Computed values

ωB97M-V/SMD//B3LYP-D4 run on second intermediate in the aqueous cleavage of the Hf-O bond of Hf(OSiH3)2(OH)-OSiH3 (a cluster model of a silicate of Hf) by HF with H3O⁺, 3 further explicit waters, etchant at 1 mol/L, its parts already together, a path on which the metal first binds the new group; at this point: with the bond whole and a new group other than water on the metal finished: Hf-O Wiberg bond order (bond to the leaving group) = 0.36, intrinsic atomic orbital charge on the central Hf = 1.79 e, intrinsic atomic orbital charge on the leaving O = -0.84 e, Hf-F Wiberg bond order (new bond) = 0.72